According to MACE-MPA-0 (machine-learned potential), ScPd2Co (space group No. 123) has a bulk modulus of 137 GPa.
At the PET-OMat-S+D3(BJ) (machine-learned potential) level, Ba3Sr5Ti8O24 (space group P4/mmm) (+3% biaxial strain in the (110) plane, other dimensions held) shows an energy relative to the unstrained cell of 22.33 meV/atom and a mean in-plane stress, positive in tension of 9.064 GPa.
According to rVV10, Te2SbAsCl2 (space group No. 8) has a hole mass (harmonic mean over directions) of 0.576 m_e, a shear modulus (Hill average) of 15.44 GPa, a Young's modulus (Hill average) of 39.50 GPa and a Poisson's ratio (Hill average) of 0.279.
According to DFT-HSE06, Cs3NbO4 (space group No. 44) (biaxial ε_∥ = -0.75%, (001) plane) (remark: doubtful) has a hole mass (harmonic mean over directions) of 4.830 m_e.
At the DFT-r2SCAN level, HfZrSi2C4 (space group No. 156) shows an energy of formation of -0.21 eV/atom.
At the PET-OMat-S (machine-learned potential) level, Zr2Mn3Al (space group No. 166) (pressure: 5 GPa) shows a volume of 14.5 Å³/atom.
According to rVV10, NbTiPt2S8 (space group No. 12) has a volume of 19.8 Å³/atom.
At the MS-B86bl level, Cu2SiTe3 (space group No. 44) shows a density of states within about 0.2 eV of the Fermi level of 0.118 states/eV per atom.
According to PET-MAD-S 1.6+D3(BJ) (machine-learned potential), Zn6SSe2Te3 (space group No. 39) has a transverse speed of sound in a polycrystal of 2.232 km/s and an elastic Debye temperature of 255.3 K.
According to DFT-r2SCAN, Li4Sr4As3P (space group Pm) (at 2 GPa) has a mean electron mass of 0.50 m_e.
According to LAK, Zn2GePbAs4 (space group No. 121) (remark: doubtful: it includes the strain energy of another functional's geometry) has an energy of formation of -0.18 eV/atom.
At the r2SCAN+D3(BJ)+SOC level, ordered BaSi0.25Ge0.75 (space group No. 8) (remark: doubtful: it includes the strain energy of another functional's geometry) shows an energy of formation of -0.69 eV/atom.
According to DFT-HSE06, wolframite-type gallium tantalate (+2% biaxial strain in (010), no Poisson relaxation) has a mean electron mass of 0.86 m_e.
According to DFT-PBEsol, InAl4As4Sb (space group R3m) (+1% biaxial strain in the (0001) plane) has a mean electron mass of 0.07 m_e.
At the DFT-r2SCAN level, Cs2KSnOF5 (space group No. 107) (-0.8% uniaxial deformation along [110]) shows a volume of 19.5 Å³/atom.
According to DFT-HSE06, Li5AgCu (space group No. 44) (remark: doubtful: it relaxed to a cell whose proportions differ from the given one's by over 8%) has an energy of formation of -0.05 eV/atom.